Simulation summary

r2SCAN gives CsIr2P2 (space group I4/mmm) a line resistivity at 8 nm linewidth and 300 K (square cross-section, r2SCAN) of 35.6 μΩ cm.
r2SCAN gives Sc3As2S (space group I4/mmm) a line resistivity at 8 nm linewidth and 300 K (square cross-section, r2SCAN) of 32.1 μΩ cm.
r2SCAN gives Li15SnSb2 (space group P-3m1) a line resistivity at 8 nm linewidth and 300 K (square cross-section, r2SCAN) of 49.3 μΩ cm.
r2SCAN gives AcNiGe2Si (space group I4mm) a line resistivity at 8 nm linewidth and 300 K (square cross-section, r2SCAN) of 23.8 μΩ cm.
r2SCAN predicts that Y2Ga2AlSi (space group P-6m2) has a line resistivity at 8 nm linewidth and 300 K (square cross-section, r2SCAN) of 32.1 μΩ cm.
r2SCAN predicts that Nb3N4 (space group I-4m2) has a line resistivity at 8 nm linewidth and 300 K (square cross-section, r2SCAN) of 111.3 μΩ cm.
r2SCAN predicts that Ti2SbS (space group P63/mmc) has a line resistivity at 8 nm linewidth and 300 K (square cross-section, r2SCAN) of 51.5 μΩ cm.
r2SCAN predicts that ThIr2B2C (space group I4/mmm) has a line resistivity at 8 nm linewidth and 300 K (square cross-section, r2SCAN) of 36.4 μΩ cm.
r2SCAN predicts that CaNbB4 (space group P6/mmm) has a line resistivity at 8 nm linewidth and 300 K (square cross-section, r2SCAN) of 28.2 μΩ cm.
r2SCAN gives AlB2-type yttrium diboride a line resistivity at 8 nm linewidth and 300 K (square cross-section, r2SCAN) of 27.4 μΩ cm.
r2SCAN gives L12 TiPd3 (space group Pm-3m) a line resistivity at 8 nm linewidth and 300 K (square cross-section, r2SCAN) of 53.5 μΩ cm.
r2SCAN gives Hf3Zr3NiTe2 (space group P-62m) a line resistivity at 8 nm linewidth and 300 K (square cross-section, r2SCAN) of 17.7 μΩ cm.